We ran HSE06 on a Si atom (bonded to 1 H at 1.47 Å, 2 Si at 2.34 to 2.35 Å and 1 Ge at 2.39 Å; bonded to the added H; 4.6 Å into the Si0.75Ge0.25 from the Si0.75Ge0.25/SiO2 interface at the channel's upper face) at a Si vacancy with added 3 H (charge -1; 3.2 Å into the Si0.75Ge0.25 from the Si0.75Ge0.25/SiO2 interface at the channel's upper face) in a stack of HfO$_{2}$/SiO$_{2}$ on Si$_{0.75}$Ge$_{0.25}$(001) pseudomorphically strained to Si (remark: one small model of the interface; the alloy is an ordered stand-in) and found that its ground-state IAO charge of Si is 0.13 e.

We ran HSE06 on a Si atom (bonded to 1 O at 1.62 Å and 3 Si at 2.31 to 2.32 Å; bonded to the added O; 8.7 Å into the Si from the other interface) at interstitial O (charge 0; 8.1 Å into the Si from the interface) in a stack of SiO$_{2}$/Si(001) interface at a compressive biaxial strain of 1.5% (remark: one small model of the interface) and found that its ground-state IAO charge of Si is 0.57 e.